DFT results

We ran r²SCAN on LaZn3As3 [P-3m1] and found that its enthalpy of formation is -0.7 eV atom⁻¹.

We ran r2SCAN+rVV10 on Cu2SnSeS2 [Cmc21, #36] and found that its enthalpy of formation is -0.4 eV atom⁻¹.

We ran r2SCANh on Cu16B16OSe31 [P2, #3] and found that its enthalpy of formation is -0.3 eV atom⁻¹.

When SrAcMgO2(AsO4) [Pnma, #62] is calculated with r²SCAN, the enthalpy of formation is -2.7 eV atom⁻¹.